Q: What does r2SCAN with HSE06 band edges give for Y_Ce in ceria (CeO2) (at the chemical-potential limit giving the lowest formation energy, Δμ(Y) = -8.04 eV, Δμ(Ce) = -8.97 eV (elemental references)) (remark: not checked against measurements)?
A: The formation energy in the +2 charge state with the Fermi level at the valence band maximum is -0.44 eV, the formation energy in the +1 charge state with the Fermi level at the valence band maximum is 0.40 eV, the formation energy in the -1 charge state with the Fermi level at the valence band maximum is 2.18 eV and the formation energy (E_F = E_g/2) is 0.36 eV.

Q: What does HSE06 on r2SCAN geometries give for an O atom (bonded to 4 In; 2.79 Å from the defect) at interstitial H (charge -1; as H on metal; nearest metals In at 1.8 Å, In at 2.1 Å, In at 2.9 Å, In at 2.9 Å and In at 3.2 Å) in amorphous mixed oxide of indium, gallium and zinc in the atomic proportions 10:1:1 (remark: such values missed their lab check; a learned potential made the glass; usually not the lowest form at this charge)?
A: The ¹⁷O QCC (C_Q) is -2.18 MHz.

Q: What does HSE06 on r2SCAN+rVV10 geometries give for polar orthorhombic (Pca21) ZrO2 with Al on 6.25% of the cation sites and compensating vacancies on 1.56% of the O sites ((001) film at -1% biaxial strain, one quasi-random Zr30Al2O63 cell, uniform polarization reversal with oxygen crossing the cation planes, through Pbcm) (remark: not checked against measurements)?
A: The barrier height for polarization switching is 151.7 meV per formula unit.

Q: What does ωB97M-V//ωB97X-D3(BJ) give for gaseous GaMe2(CH2tBu) (name: dimethyl(neopentyl)gallium) (remark: the ion is at best metastable)?
A: The rms radius of the anion orbital holding the extra electron after geometry relaxation is 2.4 Å.

Task: estimate the transition-state theory on optB88-vdW//r2SCAN+rVV10 result for (cyclopentadienyl)tris(dimethylamido)hafnium adsorbed on a full inhibitor layer of butanoic acid (bound by nPrCOOH + OH* → C4H7O2* + H2O; 3.4 per nm²) on amorphous SiO2 with 4.1 OH/nm² (at a gas pressure of 10 Pa, in a 1.45 nm² simulation cell) (remark: not checked against measurements; one patch of a glass that a learned potential made; the slab has a lower form; with estimated vibrations).
Answer: log10 θ_mol,eq (fractional, non-reactive) at 250 °C -4.6

Q: What does LAK + Boltzmann transport with a constant mean free path give for In3Pd2 (space group P-3m1, No. 164) (after r2SCAN structural relaxation) (remark: the same calculation in r2SCAN missed its lab check)?
A: The Hall carrier concentration n_H at 295 K (from the magnitude of the mean R_H) is 2.53 ×10²² cm⁻³ and the Hall mobility per nm of mean free path at 295 K is 1.64 cm²/(V s).

Task: estimate the HSE06-D3(BJ) on r2SCAN+rVV10 geometries result for one He atom on free-standing pristine monolayer InSe (in its physisorption well).
Answer: theoretical electronic bandgap at the Gamma point (periodic sheet, 64 atoms) 2.51 eV

Task: estimate the DFT (r2SCAN) result for N_O in monoclinic hafnium oxide (space group P21/c, No. 14) (O site with Hf coordination number 3 and average bond distance 2.08 Å, supercell moment 1 μB for charge +4, 0 μB for charge +3, metastable atomic arrangement for charge +3) (remark: it has rearranged away from the named sites; one charge is never the lowest (negative U); this method missed its lab check).
Answer: transition level ε(3+/4+) measured from the VBM 0.84 eV and transition level ε(3+/4+) measured down from the CBM 3.74 eV

Task: estimate the PBEsol ΔSCF on r2SCAN+rVV10 geometries result for a C atom (bonded to 3 H and O) of intact adsorbed MeOH on bare TiN(100) (coverage 0.86 per nm²) (remark: its lab check passed, but had no case like this).
Answer: binding energy E_b of the carbon 1s level with respect to the Fermi energy after calibration to one experimental line 287.63 eV

Q: What does r2SCAN with semicore states give for an In atom (bonded to 5 O at 2.08 to 2.24 Å) in indium zinc oxide (amorphous, 1 In per 1 Zn) (pristine, quenched model 3) (remark: such values missed their lab check, which had only other elements; a learned potential made the glass)?
A: The ¹¹⁵In C_Q is 320 MHz.

Q: What does DFT (PBEsol) give for polar orthorhombic ZrO2 (space group 29) with a cation-site Ce fraction of 18.8% (zero external stress, one special quasi-random Zr26Ce6O64 cell, domain-wall-free switching with interchange of the spacer and polar layers) (remark: the same calculation in r2SCAN+rVV10 missed its lab check; real films switch at far lower fields)?
A: The homogeneous-switching coercive field from the path's steepest slope, forward is 5.2 MV/cm and the intrinsic E_c from the steepest slope of the path (backward) is 4.6 MV/cm.

Q: What does CCSD(T)//ωB97X-D3(BJ) give for the gas-phase dissociation TaCl2(NMe2) → TaCl2 + NMe2 (remark: not checked against measurements; a ground state's spin is unsure)?
A: The dissociation energy at 0 K is 4.09 eV.

Task: estimate the rev-vdW-DF2//r2SCAN+rVV10 result for the reaction H* + H* → H2(g) (recombinative desorption) at the two atoms of one dimer (Si-H and Si-H) on H-covered Si0.75Ge0.25(001)-(2×1) under −1.0% epitaxial strain, commensurate with Si (surface supercell of 2.36 nm²) (remark: r2SCAN+rVV10 missed its lab check on barriers; one random arrangement of the alloy).
Answer: E_a 2.50 eV and reverse activation barrier measured from the adsorbed final state 0.66 eV

Task: estimate the CCSD(T)//ωB97X-D3(BJ) result for the gas-phase ion-pair dissociation e⁻ + PH2(NH2) → PH(NH2)⁺ + H⁻ + e⁻ (remark: not checked against measurements).
Answer: 0 K thermochemical threshold energy 9.80 eV

Task: estimate the r2SCAN ΔSCF result for interstitial F in bixbyite In2O3 (space group Ia-3) (charge -1, atom: O with 4 In at 2.09 to 2.32 Å and 1 F at 2.45 Å, 2.4 Å from the defect) (remark: such values missed their lab check).
Answer: O 1s core-level shift relative to the perfect crystal -0.69 eV, initial-state contribution to the O 1s core-level shift relative to the perfect crystal -0.78 eV and ΔE_B(O 1s) due to final-state effects (vs. the pristine host) 0.09 eV

Task: estimate the optB88-vdW//r2SCAN+rVV10 result for the reaction MoCl5 → MoCl4* + Cl* at a full inhibitor layer of CF3COOH (bound by CF3COOH → C2OF3* + O* + ½ H2; 3.9 per nm²) on clean Mo(110) (supercell area of 1.54 nm²) (remark: not checked against measurements; a product has no bond to the surface, and might desorb; the inhibitors move aside, over an unknown barrier).
Answer: reaction energy with the products still adsorbed, referenced to the separated reactants -1.56 eV